compound & symmetry & system & theory & result \\
\hline
Al$_{2}$Ni$_{2}$PtRu & P4mm & neutral Pt on the Al site (8-fold site), 24-atom cell & DFT-HSE06 & density of states within about 0.4 eV of the Fermi level 0.540 states/eV per atom \\
AuAg6Zn2 & C2/m & - & DFT-PBEsol & shear modulus (Hill average) 23.26 GPa; Young's modulus (Hill average) 65.57 GPa; Poisson's ratio (Hill average) 0.409; longitudinal speed of sound in a polycrystal 3.678 km/s; transverse speed of sound in a polycrystal 1.441 km/s; elastic Debye temperature 192.8 K \\
LiNbO3-type TiMgO$_{3}$(11-20) surface & R3c & 7.6 Å film & r²SCAN+D3(BJ) & surface energy 1.8 J/m² \\
Sn$_{2}$AuPd$_{8}$ & P-1 & substitutional In impurity at the Sn site, 1 in 6 & DFT-r2SCAN & density of states within about 0.4 eV of the Fermi level 0.446 states/eV per atom \\